Computed values

Compound; Symmetry; System; observed; Method; Remark; Result
MoWSe₂Te₂; Pmm2; I at the Te position (next to 3 W), 1-in-8 replacement; -; r2SCAN+rVV10; -; "computed widest gap in the density of states around EF 0.606 eV; computed occupied-unoccupied gap 0.000 eV"
RbTlCdSe2; C2/m; P substituting for Se (3-fold site), 1 in 12; -; DFT-HSE06; -; "computed widest gap in the density of states around EF 1.012 eV; computed occupied-unoccupied gap 0.915 eV; net spin magnetic moment per cell 1 μ_B; max. atomic spin moment ms 0.386 μ_B"
Al₃In₅Sb₈; Amm2; Te at the Sb position (site 4 of 6), 1-in-16 replacement; -; DFT-HSE06; -; "computed widest gap in the density of states around EF 0.729 eV; computed occupied-unoccupied gap 0.000 eV"
InMgLiO₃; Imm2; N at the O position (site 3 of 3), 1-in-15 replacement; -; DFT-HSE06; -; "computed widest gap in the density of states around EF 2.483 eV; computed occupied-unoccupied gap 2.483 eV; net spin magnetic moment per cell 1 μ_B; max. atomic spin moment ms 0.564 μ_B"
Cu2HgSiS4; Pmn21; Re substituting for Hg, 1 in 4; -; GW (G0W0@r2SCAN); -; "computed widest gap in the density of states around EF 0.350 eV; computed occupied-unoccupied gap 0.350 eV"
Zn2Si2PAs3; C2; Ge substituting for P, 1 in 4; -; DFT-HSE06; doubtful: the k-mesh, or the interpolation on it, may be too coarse; computed widest gap in the density of states around EF 1.312 eV
cubic Sc₂O₃; -; W at the Sc position (site 1 of 2), 1-in-16 replacement; undoped Sc2O3 (Ia-3): band gap = 5.9 eV (single crystal); TM; -; "computed widest gap in the density of states around EF 2.922 eV; computed occupied-unoccupied gap 0.717 eV"
Sc₂KF₇; Cmmm; Ti at the Sc position, 25% Ti doping; -; MS0; -; "computed widest gap in the density of states around EF 4.157 eV; computed occupied-unoccupied gap 1.561 eV"
ZrLi₂Cs₂Se₄; C222; neutral Li vacancy (site 2 of 2), 36 atoms/cell; -; DFT-r2SCAN; -; "computed widest gap in the density of states around EF 2.878 eV; computed occupied-unoccupied gap 0.000 eV"
BiBaBO₄; P1̄; neutral O vacancy (site 1 of 3), 28 atoms/cell; -; DFT-HSE06; -; "computed widest gap in the density of states around EF 2.328 eV; computed occupied-unoccupied gap 2.328 eV"
ZnCd₂MgTe₄; Pm; -; -; DFT-HSE06; -; "computed widest gap in the density of states around EF 1.887 eV; computed occupied-unoccupied gap 1.887 eV"
Bi₂Ba₂Se₅; P3̄m1; neutral Se vacancy (next to 3 Bi), 36 atoms/cell; -; rVV10; doubtful; computed widest gap in the density of states around EF 0.356 eV
Pb₆S₂SeTe₃; C2; neutral Te vacancy (site 1 of 3), 36 atoms/cell; -; DFT-HSE06; -; "computed widest gap in the density of states around EF 0.596 eV; computed occupied-unoccupied gap 0.596 eV"
Cs2TlTiCl6; R-3; neutral Cs vacancy, 30-atom cell; -; DFT-HSE06; doubtful; computed widest gap in the density of states around EF 1.151 eV
SbSeCl; -; sheet; -; DFT-HSE06; -; "computed widest gap in the density of states around EF 1.894 eV; computed occupied-unoccupied gap 1.894 eV"
Ge₃SiC₄; Cm; -; -; B1WC; -; "computed widest gap in the density of states around EF 0.816 eV; computed occupied-unoccupied gap 0.816 eV"
InMgF₅; C2/c; neutral antisite In on the Mg sublattice, 28 atoms/cell; -; DFT-HSE06; -; "computed widest gap in the density of states around EF 6.120 eV; computed occupied-unoccupied gap 0.000 eV"
Mo₂K₂O₇; P1̄; -; -; r2SCAN0; -; "computed widest gap in the density of states around EF 6.093 eV; computed occupied-unoccupied gap 6.093 eV"
SrFrF₃; Pm3̄m; neutral Kr interstitial defect, 35 atoms/cell; -; DFT-HSE06; -; "computed widest gap in the density of states around EF 7.737 eV; computed occupied-unoccupied gap 7.737 eV"
K2CaSn2S4; C2/m; neutral Ca interstitial, 27-atom cell; -; DFT-r2SCAN; -; "computed widest gap in the density of states around EF 1.368 eV; computed occupied-unoccupied gap 1.368 eV"
Eu₂OI₂; Ibam; -; -; DFT-HSE06; -; "computed widest gap in the density of states around EF 1.396 eV; computed occupied-unoccupied gap 1.396 eV; max. atomic spin moment ms 6.798 μ_B"
TaGdO₄; P2/c; Sn at the Ta position, 1-in-4 replacement; -; RS-DDH; -; "computed widest gap in the density of states around EF 4.983 eV; computed occupied-unoccupied gap 0.685 eV; net spin magnetic moment per cell 27 μ_B; max. atomic spin moment ms 6.936 μ_B"
V2CdBr6; -; sheet; -; HSE06+SOC; -; "computed widest gap in the density of states around EF 3.456 eV; computed occupied-unoccupied gap 3.456 eV; max. atomic spin moment ms 2.690 μ_B; largest single-atom μ_orb (magnitude) 0.022 μ_B"
CuBC₄N₄; P4̄3m; vanadium at the Cu position, 1-in-4 replacement; -; BLYP+U; -; computed widest gap in the density of states around EF 2.066 eV